{"compound": "CoAlO₃", "space_group": "Pna2₁, no. 33", "system": "(010) surface plane, spin-restricted", "method": "r2SCAN", "valence band maximum below the vacuum level [eV]": 6.30}
{"compound": "(As₄S₅)(S₈)₃", "space_group": "P1, no. 1", "method": "HSE06", "calculated band gap E_g [eV]": 3.04}
{"compound": "LiCdAlTe₃", "space_group": "Cm, no. 8", "method": "HSE06", "atomic volume [Å3/atom]": 31.6}
{"compound": "BaCuSi", "space_group": "P6₃/mmc, no. 194", "method": "r2SCAN", "heat of formation [eV/atom]": -0.31}